First-principles data

r²SCAN+rVV10 predicts that a polar Pca2_1 Hf0.5Zr0.5O2(001) slab between the (110) faces of two molybdenum electrodes shorted together (t = 8 cation layers, cation-ordered, Mo (bcc) strained to lattice-match the film, abrupt monodomain model, P = 0 for cubic fluorite, 1/2 excess N per outermost cation site at the upper interface) (remark: not checked against measurements) has a difference between the polarities in the two interfaces' mean electron barrier (polarized up minus down) of 0.11 eV, an energy difference between the polarities (polarized up minus down) of -0.20 J/m² and a voltage on the top electrode that makes both polarities equally stable (to first order) of 0.18 V.

RPBE on r²SCAN+rVV10 geometries predicts that a polar Pca2_1 Hf0.5Zr0.5O2(111) slab between the (0001) faces of two ruthenium electrodes shorted together (6 cation planes thick, ordered alloy, hcp Ru strained to fit the film, abrupt single-domain model, polarization counted from cubic fluorite, with 1/2 H added for each outermost cation at its top interface) (remark: not checked against measurements) has a difference between the polarities in the two interfaces' mean electron barrier (polarized up minus down) of -0.07 eV and an energy difference between the polarities (polarized up minus down) of -0.18 J/m².

PBEsol on r²SCAN+rVV10 geometries gives a shorted FeCAP made of (001)-oriented Pca21 Hf0.5Zr0.5O2 and (111)-oriented, titanium-terminated TiN electrodes (8 cation planes thick, ordered alloy, rock-salt TiN strained to fit the film, abrupt single-domain model, polarization counted from cubic fluorite, with Ti in place of all the outermost cations at its top interface) (remark: not checked against measurements; sensitive to spin) a difference between the polarities in the two interfaces' mean electron barrier (polarized up minus down) of -0.08 eV.

PBEsol on r²SCAN+rVV10 geometries gives a short-circuited Pt(111)/wurtzite Al0.67Sc0.33N(0001)/Pt(111) capacitor (8 cation planes thick, ordered alloy with zigzag chains of the rarer cation, fcc Pt strained to fit the film, abrupt single-domain model, with 1/3 N added for each outermost cation at its top interface) (remark: not checked against measurements) a difference between the polarities in the two interfaces' mean electron barrier (polarized up minus down) of -0.17 eV and an energy difference between the polarities (polarized up minus down) of -0.26 J/m².

PBEsol on r²SCAN+rVV10 geometries gives a polar Pca2_1 Hf0.5Zr0.5O2(001) slab between the (110) faces of two tungsten electrodes shorted together (8 cation planes thick, ordered alloy, bcc W strained to fit the film, single domain, polarization counted from cubic fluorite, with Si in place of all the outermost cations at its top interface) (remark: not checked against measurements; an interface reacted) a difference between the polarities in the two interfaces' mean electron barrier (polarized up minus down) of -0.45 eV and an energy difference between the polarities (polarized up minus down) of 0.14 J/m².

TASK on r²SCAN+rVV10 geometries predicts that a short-circuited Pt(001)/PbTiO3(001)/Pt(001) capacitor with a tetragonal P4mm film (17 cation planes thick, ending in TiO2, fcc Pt strained to fit the film, abrupt single-domain model, with Zr in place of all the outermost cations at its top interface) (remark: not checked against measurements; a band edge is near the Fermi level in r2SCAN+rVV10, so carriers may spill into the film) has a difference between the polarities in the two interfaces' mean electron barrier (polarized up minus down) of 1.00 eV.

PBEsol on r²SCAN+rVV10 geometries predicts that a shorted BaTiO3 FeCAP (P4mm phase, (001) orientation) with SrO-terminated SrRuO3(001) on both sides (17 cation planes thick, ending in TiO2, cubic perovskite SrRuO3 strained to fit the film, abrupt single-domain model, with Zr in place of all the outermost cations at its top interface) (remark: not checked against measurements; a band edge is near the Fermi level in r2SCAN+rVV10, so carriers may spill into the film) has a difference between the polarities in the two interfaces' mean electron barrier (polarized up minus down) of 0.30 eV.